Computed values

Q: What does DFT (LDA) give for the (001) face of anatase-type zirconia (10.8 Å film)?
A: The calculated band gap is 2.96 eV.
Experimentally, ZrO2 (phase not stated) has a band gap of 5.8 eV (gate oxide).

Q: What does DFT-PBE give for a slab model of the (100) surface of Al1 Br1 N2 Sn1 (about 7 Å thick (on the ordered crystal's own axes))?
A: The calculated band gap is 0.00 eV.

Q: What does PBE0@PBE give for the (100) face of argutite (germanium dioxide) (11.1 Å film)?
A: The calculated band gap is 4.67 eV.
Measurements on bulk GeO2 (rutile, P42/mnm) find a band gap of 4.68 eV.

Q: What does PBE0@PBE give for the (010) face of Al1 Ga1 In1 P3 [Cm] (6.0 Å film)?
A: The calculated band gap is 2.02 eV.

Q: What does hybrid DFT (HSE06) give for Nb1 O8 Sc2 Ta1 [Cmmm]?
A: The calculated band gap is 3.73 eV.

Task: estimate the HSE06@PBE result for an isolated sheet of antimony trisulfide [Pnma] (1 layer).
Answer: calculated band gap 1.78 eV
When bulk Sb2S3 (orthorhombic, Pnma) is measured, the band gap is 1.7 eV (300 K).

Q: What does DFT (r2SCAN) give for C1 N3 Ta1 W3 [P3m1]?
A: The calculated band gap is 0.00 eV.

Task: estimate the HSE06@PBE result for N4 Si2 Zr1 [P2_1/m].
Answer: calculated band gap 3.26 eV